First-principles data

We ran r²SCAN ΔSCF on r²SCAN+rVV10 geometries on an Al atom (bonded to 2 C, and to F of the surface) of intact adsorbed AlEt3 on F/a-Al2O3 at 7.2 F atoms nm⁻² (areal coverage of 0.90 per square nanometer) (remark: not checked against measurements; one small patch, and a learned potential made the glass; the surface is metastable, as it has a lower form; partly dissociated, with a bond stretched by over 18%; a bond of the surface opens) and found that its aluminum 2p3/2 binding energy minus that of aluminum bonded to 3 carbon atoms in gaseous AlEt3 is 1.46 eV, its initial-state part of the Al 2p3/2 shift (relative to Al bonded to 3 C in gaseous AlEt3) is 2.20 eV and its final-state (screening) part of the Al 2p3/2 shift (relative to Al bonded to 3 C in gaseous AlEt3) is -0.74 eV. When a surface Al atom (bonded to 3 N, and to N of the adsorbate; level with the adsorbate-free surface's top heavy atom; one of 2 alike) beside intact adsorbed SiMe2(NMe2)2 on clean AlN(10-10) slab (areal coverage of 1.08 per square nanometer) is calculated with HSE06 ΔSCF on r²SCAN+rVV10 geometries (remark: its lab check passed, but had no case like this; at best metastable, as a reacted form is lower), the Al 2p3/2 binding energy shift relative to the substrate peak is 0.50 eV. We ran r²SCAN ΔSCF on r²SCAN+rVV10 geometries on an Al atom (bonded to 3 Cl, and to O of the surface) of intact adsorbed AlCl3 on amorphous SiO2 with 4.1 OH per nm² (coverage 0.69 per nm²) (remark: not checked against measurements; one small patch, and a learned potential made the glass; the surface is metastable, as it has a lower form) and found that its Al 2p3/2 binding energy shift relative to Al bonded to 3 Cl in gas-phase AlCl3 is -1.51 eV, its initial-state term of ΔEB(Al 2p3/2) relative to Al attached to 3 Cl in AlCl3 gas is -0.82 eV and its final-state contribution to the Al 2p3/2 core-level shift relative to Al bonded to 3 Cl in gas-phase AlCl3 is -0.69 eV. We ran HSE06 ΔSCF on r²SCAN+rVV10 geometries on an Al atom (in CH3AlCl; bonded to C and Cl, and to 2 O of the surface) of reacted AlMe2Cl (split into CH3AlCl (on O) and CH3 (on O)) on clean surface of InGaZnO4 in the amorphous phase (areal coverage of 0.86 per square nanometer) (remark: not checked against measurements; one small patch, and a learned potential made the glass; other products may be lower) and found that its ΔEB(Al 2p3/2) relative to gaseous Me2AlCl (reference Al bound to 2 C and Cl) is -0.67 eV. We ran r²SCAN ΔSCF on r²SCAN+rVV10 geometries on an Al atom (bonded to O and 2 C, and to O of the surface) of intact adsorbed AlMe2(OiPr) on Mo(110), with half a layer of O in threefold hollows (2×1) (coverage 0.89 per nm²) (remark: not checked against measurements; at best metastable, as a reacted form is lower) and found that its core-level Al 2p3/2 binding-energy shift (relative to Al bonded to O and 2 C in gaseous AlMe2(OiPr), after adding the adsorbate-free surface's work function) is -1.15 eV, its initial-state part of the Al 2p3/2 shift (relative to Al bonded to O and 2 C in gaseous AlMe2(OiPr), after adding the adsorbate-free surface's work function) is 0.83 eV and its final-state (screening) part of the Al 2p3/2 shift (relative to Al bonded to O and 2 C in gaseous AlMe2(OiPr), after adding the adsorbate-free surface's work function) is -1.98 eV. When a surface Al atom (bonded to 6 Ru and Al, and to O of the adsorbate; 0.1 Å above the adsorbate-free surface's top heavy atom; one of 2 alike) beside intact adsorbed Si(OEt)4 on clean RuAl(110) slab (areal coverage of 1.00 per square nanometer) is calculated with r²SCAN ΔSCF on r²SCAN+rVV10 geometries (remark: its lab check passed, but had no case like this; at best metastable, as a reacted form is lower), the Al 2p3/2 binding energy shift relative to the substrate peak is 0.59 eV, the initial-state term of ΔEB(Al 2p3/2) relative to the substrate line is 0.62 eV and the final-state (screening) contribution to the Al 2p3/2 binding energy shift from the substrate line is -0.03 eV. When a surface Al atom (bonded to 6 Ni and 2 Al, and to C of the adsorbate; 0.2 Å above the adsorbate-free surface's top heavy atom) beside intact adsorbed CF3 on bare NiAl(110) (coverage 1.08 per nm²) is calculated with RPBE ΔSCF on r²SCAN+rVV10 geometries (remark: its lab check passed, but had no case like this; at best metastable, as a reacted form is lower), the Al 2p3/2 binding energy shift relative to the substrate peak is -0.15 eV. We ran PBEsol ΔSCF on r²SCAN+rVV10 geometries on an Al atom (in AlCl2; bonded to 2 Cl, and to Si of the surface) of the adsorbed product of the step Si-H* + AlCl3 → Si-AlCl2* + HCl on silicon (100) surface in the 2×1 reconstruction with one hydrogen atom bonded to each dimer atom (areal coverage of 0.85 per square nanometer) (remark: not checked against measurements; the product may have lower forms) and found that its Al 2p3/2 binding energy shift relative to Al bonded to 3 Cl in gas-phase AlCl3 is -3.22 eV.